DFT results

Calculations on an In atom (neighbours O at 2.05, 2.06, 2.12, 2.16 and 2.20 Å; nearest metal Zn at 3.10 Å; 5.12 Å from the defect) at an O vacancy (charge +1; the missing O was bonded to 1 Ga and 2 Zn; nearest metals Ga at 1.5 Å, Zn at 1.8 Å, Zn at 2.1 Å, Zn at 3.4 Å and Ga at 3.6 Å) in underdense amorphous InGaZnO4 of density 5.24 g/cm³ with DFT (r2SCAN) (remark: not checked against measurements; a learned potential made the glass; this method's Ga and In couplings were 30 to 70% too small in two measured radicals; the isotropic part lacks core polarization; this form is never the stable one in HSE06) yield an isotropic ¹¹⁵In hyperfine coupling of 99.0 MHz, a principal ¹¹⁵In hyperfine value (smallest in size) of 96.0 MHz, a principal ¹¹⁵In hyperfine value (middle in size) of 97.0 MHz and a principal ¹¹⁵In hyperfine value (largest in size) of 104 MHz.